gaseous WO2Br2 by PBE0-D3(BJ) -> W-O internuclear separation (center-ligand) 1.686 Å, W-Br internuclear separation (center-ligand) 2.392 Å, IAO net atomic charge on the central tungsten atom 1.58 e, Bader charge of the central W atom 2.58 e
gaseous WO2(NEtMe)2, name: bis(ethylmethylamido)dioxotungsten by ωB97X-D3(BJ) -> W–O distance (center to ligand) 1.718 Å, W–N distance (center to ligand) 1.937 Å, N-W-N bond angle 110 °, smallest angle subtended at tungsten by its nitrogen and oxygen neighbours 107 °, max. bond angle N-W-O 109 °, O-W-O bond angle 115 °
gaseous WOCl4(AsH3) by PBE0-D3(BJ) -> W-O internuclear separation (center-ligand) 1.668 Å, W-Cl internuclear separation (center-ligand) 2.300 Å, W-As internuclear separation (center-ligand) 3.007 Å, IAO net atomic charge on the central tungsten atom 1.49 e, Bader charge of the central W atom 2.66 e
gaseous W(O)HBr3 by PBE0-D3(BJ) -> W-O internuclear separation (center-ligand) 1.667 Å, W-H internuclear separation (center-ligand) 1.685 Å, shortest center-to-ligand W-Br distance 2.416 Å, maximum W-Br distance between the central atom and its ligands 2.428 Å, IAO net atomic charge on the central tungsten atom 1.31 e, Bader charge of the central W atom 2.32 e
gas-phase proton-transfer reaction WOCl$_{4}$ + CH$_{3}$OH → WO(CH$_{3}$O)Cl$_{3}$ + HCl by ωB97X-D3(BJ) -> interatomic distance R(W-O) of the newly created bond in the first product 1.84 Å, Mayer bond order of the new W-O bond in the first product 1.21, Hirshfeld partial charge on the W atom of the first product 0.73 e, new H–Cl bond length in the second product 1.28 Å, Mayer bond order (MBO) of the newly formed H–Cl bond in the second product 0.99
gaseous WOF4(PH3) by PBE0-D3(BJ) -> W-O internuclear separation (center-ligand) 1.672 Å, W-F internuclear separation (center-ligand) 1.854 Å, W-P internuclear separation (center-ligand) 2.951 Å, IAO net atomic charge on the central tungsten atom 2.21 e, Bader charge of the central W atom 3.26 e
gas-phase proton-transfer reaction WCl$_{5}$ + HCOOH → W(HCOO)Cl$_{4}$ + HCl by ωB97X-D3(BJ) -> interatomic distance R(W-O) of the newly created bond in the first product 2.12 Å, Mayer bond order of the new W-O bond in the first product 1.19, Hirshfeld partial charge on the W atom of the first product 0.55 e, new H–Cl bond length in the second product 1.28 Å, Mayer bond order (MBO) of the newly formed H–Cl bond in the second product 0.99
gaseous WOF4(NCMe), NCMe: acetonitrile by PBE0-D3(BJ) -> W-O internuclear separation (center-ligand) 1.672 Å, W-F internuclear separation (center-ligand) 1.856 Å, W-N internuclear separation (center-ligand) 2.426 Å, IAO net atomic charge on the central tungsten atom 2.25 e, Bader charge of the central W atom 3.31 e
gaseous WOCl, name: chlorooxotungsten by ωB97X-D3(BJ) -> R_W–O 1.686 Å, R_W–Cl 2.300 Å, bond angle ∠(Cl–W–O) 140 °
the gas-phase reaction WF6 + B(OH)(OSiH3)2 → W(OB(OSiH3)2)F5 + HF, second reactant: a molecular model of boron's hydroxyl; surface modeled: silica by ωB97X-D3(BJ) -> interatomic distance R(W-O) of the newly created bond in the first product 1.82 Å, Mayer bond order of the new W-O bond in the first product 1.27, Hirshfeld partial charge on the W atom of the first product 0.97 e, new H–F bond length in the second product 0.93 Å, Mayer bond order (MBO) of the newly formed H–F bond in the second product 0.97
gas-phase reaction WCl5 + Si(OH)(OSiH3)3 → W(OSi(OSiH3)3)Cl4 + HCl, second reactant: a molecular model of a lone silanol; surface modeled: silica by ωB97X-D3(BJ) -> interatomic distance R(W-O) of the newly created bond in the first product 1.79 Å, Mayer bond order of the new W-O bond in the first product 1.28, Hirshfeld partial charge on the W atom of the first product 0.61 e, new H–Cl bond length in the second product 1.28 Å, Mayer bond order (MBO) of the newly formed H–Cl bond in the second product 0.99
gaseous WOCl4(C2H4)⁺, doublet, rearranged, cation of: tetrachloro(ethylene)oxotungsten by ωB97X-D3(BJ) -> R_W–O 1.659 Å, minimum internuclear distance r$_{min}$(W–Cl) 2.205 Å, minimum internuclear distance r$_{min}$(W–C) 3.688 Å
gaseous W(O)Et4 by PBE0-D3(BJ) -> W-O internuclear separation (center-ligand) 1.688 Å, shortest center-to-ligand W-C distance 2.116 Å, maximum W-C distance between the central atom and its ligands 2.199 Å, IAO net atomic charge on the central tungsten atom 1.54 e, Bader charge of the central W atom 2.29 e
gaseous WOCl4(C2H4), name: tetrachloro(ethylene)oxotungsten by ωB97X-D3(BJ) -> R_W–O 1.659 Å, W–Cl distance (center to ligand) 2.289 Å, W–C distance (center to ligand) 3.066 Å, smallest C2H4-W-Cl angle 78 degrees, largest C2H4-W-Cl angle 82 degrees, C2H4-W-O angle 180 degrees
gas-phase reaction WCl5 + Si(OOH)(OSiH3)3 → W(OOSi(OSiH3)3)Cl4 + HCl, second reactant: a molecular model of a hydroperoxide; surface modeled: silica by ωB97X-D3(BJ) (remark: the new group bends back onto the metal, which a surface may not allow) -> interatomic distance R(W-O) of the newly created bond in the first product 1.90 Å, Mayer bond order of the new W-O bond in the first product 1.01, Hirshfeld partial charge on the W atom of the first product 0.55 e
second transition state in the aqueous cleavage of the W-O bond of WO2(OH)-OWO2OH (a cluster model of WO3) by H2O2 (keeping its O-O bond), 3 further explicit waters, etchant at 1 mol/L, a path on which the metal first binds the new group; at this point: H transfer by B3LYP-D4/C-PCM -> interatomic distance r(W-O) for the bond to the departing group 2.324 Å, imag. freq. (abs. value) 691 cm^-1